1. thortveitite (Sc2Si2O7), rhenium dopant on a scandium site, 1 of 8 replaced: HSE lattice constant a 6.485 Å, lattice constant b 8.483 Å, lattice constant c 4.697 Å, mean distance from the doped site to its 6 nearest neighbours 2.103 Å, change in volume per atom -0.108 %
2. Ti4InBiN2 (P-6m2), B substituting for N, 1 in 8: r²SCAN lattice constant a 3.213 Å, lattice constant c 13.54 Å, mean distance from the doped site to its 6 nearest neighbours 2.186 Å, change in volume per atom 0.971 %